First-principles data

When AgInGeSe4 (I-4) is calculated with MS2 (remark: doubtful), the hole effective mass (harmonic mean over directions) is 0.530 m_0.

We ran r2SCAN on Pb4GaTaO8 (Cmmm) (at 2 GPa) and found that its hole effective mass (harmonic mean over directions) is 0.537 m_0.

When rhombohedral Cs<sub>2</sub>Rb<sub>2</sub>KCuSb<sub>2</sub> (R-3m) (under biaxial strain of +2% in the (10-10) plane) is calculated with PBEsol, the hole effective mass (harmonic mean over directions) is 1.308 m_0, the energy difference ΔE with respect to the unstrained lattice is 2.442 meV atom⁻¹ and the direction-averaged in-plane stress σ<sub>ip</sub> (positive for tension) is 0.503 GPa.

When monoclinic ZnAlInS<sub>2</sub>Te<sub>2</sub> (C2) is calculated with PBEsol, the hole effective mass (harmonic mean over directions) is 0.294 m_0.

We ran optB88-vdW on tetragonal LiIn<sub>2</sub>AsS<sub>2</sub> (I-4m2) and found that its hole effective mass (harmonic mean over directions) is 0.238 m_0.

We ran LDA on BeZn3Se4 (P-43m) (-1.5% uniaxial strain along [001]) and found that its hole effective mass (harmonic mean over directions) is 0.317 m_0.

We ran PBEsol on CdSiP2 (I-42d) (+1.5% biaxial strain in the (001) plane) and found that its hole effective mass (harmonic mean over directions) is 0.255 m_0, its energy difference ΔE with respect to the unstrained lattice is 2.772 meV atom⁻¹ and its direction-averaged in-plane stress σ<sub>ip</sub> (positive for tension) is 1.447 GPa. Experimentally, unstrained CdSiP2 (chalcopyrite, I-42d) has a hole mass of 0.7 m_e.

We ran rVV10 on triclinic C<sub>6</sub>H<sub>5</sub>FN<sub>2</sub> (P-1) (remark: doubtful) and found that its hole effective mass (harmonic mean over directions) is 4.402 m_0.

We ran PBEsol on orthorhombic NaAs<sub>3</sub>O<sub>4</sub>Br<sub>2</sub> (Amm2) (remark: doubtful) and found that its hole effective mass (harmonic mean over directions) is 1.300 m_0.

When orthorhombic Ta<sub>2</sub>MoO<sub>8</sub> (Cmm2) (at p = 15 GPa) is calculated with GLLB-SC, the hole effective mass (harmonic mean over directions) is 2.308 m_0.

When PbS (Cmcm) is calculated with GLLB-SC, the hole effective mass (harmonic mean over directions) is 0.255 m_0. As measured, PbS (Fm-3m) has a hole mass of 0.1 m_e (approximate).

We ran rev-vdW-DF2 on rhombohedral CB<sub>4</sub>Cl<sub>6</sub>O (R3m) ([0001]–[11-20] shear strain: +4.5%) (remark: doubtful: the result may have an error that comes from the set-up or the analysis) and found that its hole effective mass (harmonic mean over directions) is 5.829 m_0.

We ran PBEsol on hexagonal CsKPdSi<sub>2</sub> (P-6m2) (remark: doubtful) and found that its hole effective mass (harmonic mean over directions) is 0.689 m_0.

When NaCaLuH6 (P-6) (+0.8% biaxial strain in the (11-20) plane) is calculated with r²SCAN+rVV10 (remark: doubtful), the hole effective mass (harmonic mean over directions) is 1.393 m_0.

We ran r2SCAN on CsKTeSe (P3m1) (-1.2% uniaxial strain along [11-20]) and found that its hole effective mass (harmonic mean over directions) is 1.828 m_0, its energy difference ΔE with respect to the unstrained lattice is 0.330 meV atom⁻¹ and its uniaxial stress (tension positive) is -0.181 GPa.

We ran PBEsol on rhombohedral LiClF<sub>6</sub> (R-3) and found that its hole effective mass (harmonic mean over directions) is 3.984 m_0 and its median optical excitation energy is 6.377 eV.

When gamma-glycine (C<sub>2</sub>H<sub>5</sub>NO<sub>2</sub>) (at p = 1 GPa) is calculated with rVV10 (remark: doubtful), the hole effective mass (harmonic mean over directions) is 5.086 m_0.

We ran WC on orthorhombic Li<sub>2</sub>O (lithia) (Pnma) (remark: doubtful) and found that its hole effective mass (harmonic mean over directions) is 1.515 m_0.

When CdSnZn2Te4 (I-4) is calculated with TASK, the hole effective mass (harmonic mean over directions) is 0.508 m_0.

When cubic perovskite lead zirconium oxide is calculated with r2SCAN (remark: doubtful), the hole effective mass (harmonic mean over directions) is 1.585 m_0.

We ran LDA on rhombohedral CaZrO<sub>3</sub> (calcium zirconium oxide) (R-3c) and found that its hole effective mass (harmonic mean over directions) is 0.741 m_0.

When orthorhombic BaSr<sub>5</sub>ZrO<sub>8</sub> (Immm) is calculated with PBEsol (remark: doubtful), the hole effective mass (harmonic mean over directions) is 1.003 m_0.

When tetragonal CaMgSi<sub>2</sub>P<sub>4</sub> (I-4) is calculated with r2SCAN, the hole effective mass (harmonic mean over directions) is 0.517 m_0.

When monoclinic C<sub>5</sub>H<sub>8</sub>Te<sub>3</sub> (C2/c) is calculated with r²SCAN+D3(BJ), the hole effective mass (harmonic mean over directions) is 1.247 m_0.